Calculated properties

Compound & Space group & System & Method & Quadrupole coupling eQVzz/h of ¹¹B [MHz] & Net spin on the atom (in its Voronoi cell) [electrons] \\
\hline
h-BN & P6$_3$/mmc & Be-for-B substitution, at the measured lattice, charge 0, spin 1/2, about C2v symmetry, nucleus: B with 3 N at 1.44 to 1.45 Å, 1.44 Å from the atom with the most spin, mean of 2 alike & r2SCAN on HSE06 geometries & 3.78 & -0.008 \\